Pd9CuSb2 [P4/mmm] by r2SCAN → average Bader volume of Pd 15.7 Å^3, average Bader volume of Cu 11.8 Å^3, average Bader volume of Sb 16.8 Å^3
orthorhombic HN3Si2 [Cmc21] by r2SCAN → average Bader volume of Si 3.1 Å^3, average Bader volume of N 16.8 Å^3, average Bader volume of H 3.5 Å^3
orthorhombic AlBIr2Y [Cmcm] by r2SCAN → average Bader volume of Y 14.7 Å^3, average Bader volume of Ir 25.5 Å^3, average Bader volume of Al 5.7 Å^3, average Bader volume of B 9.7 Å^3
Tl2LaNpSe4 [P2/m] by r²SCAN+rVV10 → average Bader volume of Tl 31.8 Å^3, average Bader volume of La 22.1 Å^3, average Bader volume of Np 22.5 Å^3, average Bader volume of Se 34.7 Å^3